First-principles data

MACE-MPA-0 (machine-learned potential) gives La₂Mg₂Sb₂O (space group I4/mmm, tetragonal) (remark: without LO-TO splitting) a highest phonon wavenumber at q = 0 (without LO–TO splitting) of 260 1/cm.
SevenNet-0 (machine-learned potential) gives Pb₇S₃SeTe₃ (space group R3m, rhombohedral) (remark: without LO-TO splitting) a highest phonon wavenumber at q = 0 (without LO–TO splitting) of 207 1/cm.
PET-MAD-S 1.6 (machine-learned potential) predicts that Al₈Pt₂Rh₃Ir₃ (space group C2/m, monoclinic) (remark: doubtful: it relaxed to a cell whose proportions differ from the given one's by over 8%; without LO-TO splitting) has a highest phonon wavenumber at q = 0 (without LO–TO splitting) of 345 1/cm.
SevenNet-l3i5 (machine-learned potential) gives Au2InGaSe2Te2 (space group C2) (remark: without LO-TO splitting) a highest phonon wavenumber at q = 0 (without LO–TO splitting) of 194 1/cm.
SevenNet-0 (machine-learned potential) gives AlCuAg₂Sc₄ (space group R3̄m, rhombohedral) (remark: without LO-TO splitting) a highest phonon wavenumber at q = 0 (without LO–TO splitting) of 199 1/cm.
GGA-PBEsol gives In₉AuNi₅ (space group P31m, trigonal) (remark: without LO-TO splitting) a highest phonon wavenumber at q = 0 (without LO–TO splitting) of 222 1/cm.
GGA-PBEsol predicts that InKI₃ (space group R3, rhombohedral) (remark: without LO-TO splitting) has a highest phonon wavenumber at q = 0 (without LO–TO splitting) of 120 1/cm.
PET-OMAD-S (machine-learned potential) gives Pb₂Sr₂KRb₃ (space group Pm, monoclinic) (remark: without LO-TO splitting) a highest phonon wavenumber at q = 0 (without LO–TO splitting) of 139 1/cm.